First-principles data

an isolated pair of neutral P and Sc atoms, lowest electronic state found, head-on collision, by centre-of-mass energy
functional: scalar-relativistic r²SCAN
remark: not checked against measurements
closest-approach distance at 1 eV: 1.685 angstrom
closest-approach distance at 3 eV: 1.610 angstrom
closest-approach distance at 10 eV: 1.428 angstrom
closest-approach distance at 30 eV: 1.196 angstrom
closest-approach distance at 100 eV: 0.938 angstrom
closest-approach distance at 300 eV: 0.687 angstrom

SiO₂ in non-crystalline form, reaction Si-O + HCl → Si-Cl + H-O of one molecule with one Si-O bond, for cleavage of one 1.62 Å bond selected for a low transition-state energy, where the attacked Si has 4 O neighbors and the departing O has 2 Si neighbors, with an Si–O–Si angle of 128°
functional: PBE0-D3(BJ) on r²SCAN+rVV10 geometries
remark: barely checked against measurements; a learned potential made the glass; probably about 0.2 eV too low, to judge by coupled cluster on molecules; the highest of 2 saddles; a higher saddle may lie on the way
TS energy (relative to the isolated molecule and bare glass): 0.70 eV
activation energy relative to the molecule's lowest-energy state next to the bond: 1.01 eV

bare Cu(111), reaction Ru(EtCp)2 → C14H17Ru* + H* (by C-H scission; Ru(EtCp)2 = bis(ethylcyclopentadienyl)ruthenium) at a full inhibitor layer of iodoethane (bound by EtI → C2H5* + I*; 2.7 per nm²), less one molecule per cell,, 1.48 nm² cell
functional: optB88-vdW//r²SCAN+rVV10
remark: not checked against measurements; an unconfirmed saddle
saddle-point energy relative to the isolated reactants: 0.01 eV
E_a from the adsorbed state: 1.25 eV
TS energy on the inhibited surface relative to that on the uninhibited surface, each at its best site: -0.16 eV

CH₃CH(CH₃)CH(CH₃)CH₃/Ru(101̄1) adsorption system
functional: rev-vdW-DF2
largest C-C bond length inside the adsorbate: 1.54 angstrom
intra-adsorbate C–H bond length: 1.14 angstrom

[MoOCl₂(OH)₂(H₂O)]− in water, octahedral structure, 2S + 1 = 2
functional: B3LYP-D4/C-PCM with 12 explicit outer waters
average Mo–Cl bond length: 2.474 angstrom
average Mo=O bond length: 1.684 angstrom
average Mo–OH bond length: 1.943 angstrom
d_avg(Mo–OH₂): 2.467 angstrom
total number of HBs donated to the outer solvating waters: 3
number of H-bonds accepted by the solute from the outer waters: 5

bcc Mo(110) / 4 atomic planes of bcc Ta(110) / CsCl-type NiAl(110) junction, stack listed bottom to top, 6:6:4 surface unit cells, maximum strain 2.4%, twist between close-packed rows of successive crystals 0° then 16°
functional: r²SCAN
remark: an idealized interface; a layer is distorted or partly rebuilt
d_interlayer (bottom Mo/Ta): 2.26 angstrom
minimum Mo-Ta distance between the bottom Mo layer and the Ta layer: 2.74 angstrom

rutile TiO2 with 2 Al for Ti and 1 O vacancy in 16 formula units, lowest arrangement found, (110) film strained 50% of the way to the lattice of RuO2, space group Cm, the ideal rutile cell's axes a ≤ b
functional: DFT-LDA
remark: the same calculation in r2SCAN+rVV10 missed its lab check; the rutile cell can't hold a distortion that may lower it; for one orientation of the dopants; the cell is polar, so this may be a frozen ferroelectric's response; r2SCAN+rVV10 missed a lab check of how strain shifts anatase's soft mode; undoped rutile TiO2 comes out much too soft
soft-mode frequency ω_s in the a direction: 87 cm-1
soft-mode frequency (E ∥ b): 87 cm-1
frequency of the soft mode polarized along c: 87 cm-1
soft-mode fraction of the ionic dielectric constant along a: 0.26
proportion of the ionic dielectric response along b arising from the soft phonon: 0.26
soft-mode fraction of the ionic dielectric tensor component ε_ion,cc: 0.10

short-circuited Ir(110)/Pca2_1-Hf₀.₅Zr₀.₅O₂(001)/Ir(110) heterostructure, 8 cation planes thick, ordered alloy, fcc Ir strained to fit the film, abrupt single-domain model, polarization counted from cubic fluorite, polarized from bottom to top, with one O moved from the film's outermost layer into the electrode at the bottom interface, one per 79 Å², neutral cell
functional: LDA on r²SCAN+rVV10 geometries
remark: not checked against measurements; an unfinished lab check has two electrodes in the wrong order
energy to transfer that O atom into the electrode: 4.62 eV

non-crystalline In–Ga–Zn oxide with [In]:[Ga]:[Zn] = 1:1:4, Ga atom (neighbours O at 1.84, 1.84 and 1.89 Å; nearest metal Zn at 2.91 Å; 1.83 Å from the defect) with the most spin in its sphere at an O vacancy (charge +1; the missing O was bonded to 2 Ga and 2 Zn; nearest metals Ga at 1.8 Å, Ga at 1.9 Å, Zn at 2.5 Å, Zn at 2.7 Å and Zn at 3.3 Å)
functional: r²SCAN
remark: not checked against measurements; a learned potential made the glass; it may ionize in a larger cell; this method's Ga and In couplings were 30 to 70% too small in two measured radicals; the isotropic part lacks core polarization; this form is never the stable one in HSE06
isotropic ⁶⁹Ga hyperfine interaction A_iso: 1947 MHz
smallest-magnitude principal value of the ⁶⁹Ga hyperfine tensor: 1890 MHz
intermediate-magnitude ⁶⁹Ga A-tensor principal component: 1893 MHz
⁶⁹Ga HFC tensor principal value of greatest magnitude: 2058 MHz

cubic AlP, Sb atom occupying an Al lattice site (Sb_{Al}), zero net charge
functional: HSE
remark: from a small supercell, whose images affect the defect strongly
shortest Sb–P distance around Sb (×4): 2.64 angstrom

Sm-doped monoclinic Hf₀.₅Zr₀.₅O₂ (P21/c) with Sm on 18.8% of cation sites and charge-compensating vacancies on 4.69% of O sites, zero stress, one Hf₁₃Zr₁₃Sm₆O₆₁ special quasirandom structure (SQS)
functional: r²SCAN
remark: not checked against measurements
shortest pseudocubic lattice parameter: 5.229 angstrom
intermediate pseudocubic lattice parameter: 5.245 angstrom
longest cell edge in the pseudocubic setting: 5.370 angstrom

gas-phase reaction Zr(MeCp)Et3 → Zr(MeCp)Et2 + Et
functional: r²SCAN-D4//PBE0-D3(BJ)
remark: not checked against measurements
BDE_298: 234.5 kJ mol⁻¹

single Ni atom on S-deficient freestanding monolayer 1T-ZrS₂, with a closest pair of S atoms removed from the top and bottom surfaces, adsorbed state, relaxed
functional: r²SCAN+rVV10
QTAIM charge of Ni: -0.56 e
shortest Ni-S distance: 2.21 angstrom
shortest Ni-Zr distance: 2.55 angstrom

O-assisted acetylacetonate decomposition (acac* + O* → CH₃C(O)CC(CH₃)O* + OH*) on Mo(110), acac: acetylacetonate
functional: rev-vdW-DF2
remark: this method missed its lab check
activation energy relative to the separately adsorbed reactants: 1.54 eV

o-Hf₀.₇₅Zr₀.₂₅O₂ (Pca2₁, polar) with 4.69% of O sites vacant and uncompensated, stress-free, one Hf₂₄Zr₈O₆₁ SQS, monodomain, 1 = long axis, 3 = polarization direction with fluorite as the nonpolar reference
functional: HSE
remark: not checked against measurements
C11: 366 GPa
C22: 397 GPa
C33: 379 GPa
C23: 127 GPa
C13: 107 GPa
C12: 143 GPa

a free-standing (101) film of 5 cation layers cut from tetragonal (P42/nmc) ZrO2, indexed on a 3.6 × 3.6 × 5.2 Å cell, at -1.5% biaxial strain, bare
functional: one-shot HSE06 on r²SCAN+rVV10 orbitals and geometries
remark: not checked against measurements; the k-mesh can miss a band edge
E_ea relative to the bulk conduction-band edge (mean of both sides): 2.61 eV

am-InGaZnO₄, O atom (bonded to 1 In, 2 Ga and 2 Zn; 3.66 Å from the defect) at interstitial H (charge -1; as H on metal; nearest metals Zn at 1.7 Å, In at 1.8 Å, Ga at 2.9 Å, Zn at 3.0 Å and In at 3.2 Å)
functional: r²SCAN
remark: not checked against measurements; a learned potential made the glass; usually not the lowest form at this charge; includes a lasting rearrangement of the glass; without the cell's charged background, about 0.2 eV higher per unit of positive charge; with the core hole its sign may differ
initial-state O 1s core-level binding energy shift relative to the O average in the defect-free film: -0.26 eV
O 1s binding energy shift in the initial-state approximation, relative to the same atom without the defect: -0.16 eV

substrate-free Hf₀.₅Zr₀.₅O₂ film 6 cation layers thick, cut parallel to the (101) plane of the tetragonal P42/nmc crystal, Miller indices referred to a 3.6 × 3.6 × 5.2 Å cell, alternating Hf and Zr planes, 2 H₂O adsorbed per 45 Å² cell on each surface
functional: r²SCAN+rVV10
remark: not checked against measurements; sensitive to the arrangement of H
ECoN in cation layer 1 (numbered from the side with the higher vacuum level): 5.8
ECoN in cation layer 2 (numbered from the side with the higher vacuum level): 6.3
ECoN in cation layer 3 (numbered from the side with the higher vacuum level): 6.5
ECoN in cation layer 4 (numbered from the side with the higher vacuum level): 6.5
ECoN in cation layer 5 (numbered from the side with the higher vacuum level): 6.4
ECoN in cation layer 6 (numbered from the side with the higher vacuum level): 5.8

amorphous In-Zn oxide (In:Zn = 2:1), O atom (neighbours In at 2.13 Å (which has 6 O), In at 2.17 Å (5 O), In at 2.18 Å (5 O), In at 2.24 Å (5 O)), defect-free, quenched sample 2
functional: HSE06 ΔSCF on r²SCAN geometries
remark: not checked against measurements; a learned potential made the glass
O 1s core-level shift (CLS) from the mean O binding energy in the pristine film: -0.09 eV

aqueous conversion of [Zr(C2H3O2)(OH)(H2O)6]²⁺ (dodecahedral, singlet, ligand bound by 1 carboxyl O) to [Zr(C2H3O2)(OH)(H2O)5]²⁺ (dodecahedral, singlet, ligand bound by 2 carboxyl O), balanced by liquid water; ligand, in any protonation state: acetate
functional: PBE0-D3(BJ)/SMD//B3LYP-D4 with no outer waters
remark: not checked against measurements
Gibbs energy change under standard-state conditions at 25 °C: -18.1 kJ mol⁻¹

gas-phase reaction RuCp2 + Si(CH3)(OSiH3)3 → Ru(CH3)Cp + Si(OSiH3)3(cyclo[CHCHCHCHCH]), second reactant: a molecular model of a methyl; surface modeled: a low-k organosilicate
functional: PW6B95-D3(BJ)//ωB97X-D3(BJ)
remark: not checked against measurements; the saddle lies below the separated products; another of the model's groups binds in the highest saddle, which may lie too low; part of the path wasn't followed, so the barrier may be higher
enthalpy of the singlet transition state relative to the separated reactants at 298 K: 326.3 kJ mol⁻¹

the reaction NH3* + F* → NH2* + HF* on Mo/N-terminated β-Mo2N(001)
functional: rev-vdW-DF2
remark: not checked against measurements; the program warned about an electronic state
surface reaction energy ΔE, each adsorbate in its own cell: 1.17 eV

wurtzite-type ZnO with cadmium substituted on 8.33% of the cation sites, zero stress, one Zn₄₄Cd₄O₄₈ SQS supercell, coherent switching path through the planar layered-hexagonal structure
functional: r²SCAN
remark: not checked against measurements
ferroelectric switching barrier: 114.9 meV per formula unit
E_reversed − E_initial (dopants fixed in place): 0.0 meV per formula unit
P_s = ΔP/2 along the c axis: 82.7 μC/cm²

rutile TiO2 with 1 Hf for Ti in 8 formula units, (110) film at +2% biaxial strain, space group Cm, the ideal rutile cell's axes a ≤ b, single domain at 0 K and fixed strain
functional: GGA-PBEsol
remark: the same calculation in r2SCAN+rVV10 missed its lab check; functionals disagree on whether it's polar; for one orientation of the dopants; the cell is polar, so this may be a frozen ferroelectric's response; undoped rutile TiO2 comes out much too soft
minimum principal static relative permittivity: 95.9
median eigenvalue of the static permittivity tensor ε_s: 97.1
largest principal static dielectric constant: 285